With PET-OMat-S (machine-learned potential), we obtain for Ni4SiGe3 in #6 (+3.6% [001]/[010] shear strain) an E_strained − E_unstrained of 3.856 meV/atom and a shear stress of 2.591 GPa.
Calculations on Ti4Si3Ge in Fmmm (+2.4% uniaxial strain along [001], other dimensions held) with MACE-MPA-0 (machine-learned potential) yield an E_strained − E_unstrained of 2.707 meV/atom and a σ_uniaxial (tensile > 0) of 2.374 GPa.
Calculations on TiSnS4 in #82 (ε_[001] = +3%, uniaxial) with PET-OMAD-S (machine-learned potential) yield an E_strained − E_unstrained of 1.143 meV/atom and a σ_uniaxial (tensile > 0) of 0.524 GPa.
With LDA, we obtain for Ge2Si3C3Sn2 in #160 (+1% (0001) biaxial strain) an E_strained − E_unstrained of 2.539 meV/atom and an average in-plane stress (tensile positive) of 2.486 GPa.